First-principles data

At the r²SCAN with independent particles and HSE06's gap level, Hf2 O7 Sc2 (space group #38) shows an Abbe number Vd of 41.3. According to DFT-r2SCAN, hexagonal Li3Sb (space group P63/mmc) has an isotropic average of the lattice thermal conductivity tensor at 300 K without isotopic disorder (phonon Boltzmann equation, r2SCAN meta-GGA) of 2.88 W/mK and a τ_4ph⁻¹/τ_tot⁻¹ for heat-carrying modes (r2SCAN-BTE, T = 300 K) of 13 %. At the DFT-r2SCAN level, B2 Nb1 O6 Rb1 (space group #31) shows a theoretical density of 3.50 g/cc, a formation energy with respect to competing phases of -12 meV/atom and a cohesion energy of 6.34 eV per atom. According to r²SCAN+rVV10 with independent particles and HSE06's gap, where absorption reaches 1 per μm, P4 Si2 W1 (space group #194) has a photon energy at α = 1 × 10⁴ cm⁻¹ of 0.76 eV.